HSE06 on r²SCAN+rVV10 geometries predicts that vacancy-compensated Al-doped Hf0.5Zr0.5O2 in the antipolar Pbca structure, 12.5% Al on cation sites, 3.12% V_O on O sites (polar-phase (001) in-plane lattice, ε∥ = 0%, this phase in its lowest-energy epitaxial orientation, single quasirandom Hf14Zr14Al4O62 supercell) (remark: not checked against measurements) has a calculated band gap (counting any defect levels) of 5.33 eV. HSE06 on r²SCAN+rVV10 geometries predicts that antipolar orthorhombic (Pbca) Hf0.5Zr0.5O2 with uncompensated vacancies on 1.56% of the O sites (clamped to the polar phase's (111) plane at -2% biaxial strain, in its own lowest orientation, one quasi-random Hf16Zr16O63 cell) (remark: not checked against measurements) has a calculated band gap (counting any defect levels) of 2.42 eV. HSE06 on r²SCAN+rVV10 geometries predicts that a bilayer of MoSiGeN4 (N-Si-N-Mo-N-Ge-N from the bottom) on WSi2N4 in AbBcBbA CbBaBbC stacking (stacking sequence read from the bottom up, capital letters denote anions, lattice-matched by strain) (remark: not checked against measurements) has a calculated band gap of 1.83 eV. HSE06 on r²SCAN+rVV10 geometries predicts that antipolar orthorhombic (Pbca) ZrO2 with Y on 12.5% of the cation sites and compensating vacancies on 3.12% of the O sites (clamped to the polar phase's (111) plane at 0% biaxial strain, in its own lowest orientation, one quasi-random Zr28Y4O62 cell) (remark: not checked against measurements) has a calculated band gap (counting any defect levels) of 5.24 eV.